Calculated properties

formula & symmetry & case & theory & remark & result & experimental value \\
\hline
Th$_{4}$AsP$_{3}$Te$_{4}$ & #121 & - & DFT (r2SCAN) & - & V/N 26.9 Å^3/atom & - \\
(001)-oriented cubic titanium(IV) sulfide surface & #227 & slab thickness = 4.8 Å & DFT-PBE & - & mean distance to the closest neighbouring atom 2.301 angstrom; height difference between the highest and lowest nuclei in the film 2.725 angstrom; minimum nearest-neighbour distance 2.301 angstrom & - \\
(110)-oriented WGeSi surface & #107 & slab thickness = 4.6 Å & DFT-PBEsol & - & E$_{vac}$ − E$_{F}$ 4.56 eV & - \\
(001)-oriented indium monobismuthide surface & #129 & slab thickness = 4.9 Å & PET-OMAD-S (machine-learned potential) & - & surface formation energy 0.26 J/m² & - \\
ordered Cd$_{0.5}$Zn$_{0.5}$S$_{0.5}$Se$_{0.5}$ & #25 & neutral selenium on the sulfur site, +0.75% equibiaxial strain parallel to (100) ({100} of the underlying tetragonal lattice), 32-atom simulation cell, pure elements as reservoirs & PET-OMAD-S (machine-learned potential) & - & energy of formation 0.19 eV & - \\
SnCSi$_{22}$ & #38 & - & DFT-PBEsol & - & formation energy per atom 0.07 eV atom⁻¹ & - \\
Hf$_{2}$ZrNb$_{2}$S$_{10}$ & #8 & - & PBE+D3(BJ) & - & V/N 20.2 Å^3/atom & - \\
titanium monosilicide & #225 & - & DFT-PBE & - & length of lattice vector a 5.096 angstrom; crystal density 3.812 g/cm³; mean distance to the closest neighbouring atom 2.548 angstrom; minimum nearest-neighbour distance 2.548 angstrom & TiSi (FeB type, Pnma): density = 4.34 g/cm³ \\
AlIn2Ga3As6 & P31m & (10-10) surface, 18.4 Å film & RPBE & - & calculated bandgap 0.97 eV & - \\
(110)-oriented Co$_{2}$Pd surface & #139 & slab thickness = 7.5 Å & MEAM (force field) & - & surface formation energy 2.14 J/m² & - \\
ordered Zr$_{0.25}$Ti$_{0.75}$CoSb & #215 & - & LAK & - & m$_{e}$* 1.97 m₀ & - \\
ordered In$_{0.5}$Ga$_{1.5}$O$_{3}$ & #146 & - & PBEsol+D3(BJ) & doubtful: it includes the strain energy of another functional's geometry & formation energy per atom -1.91 eV atom⁻¹ & - \\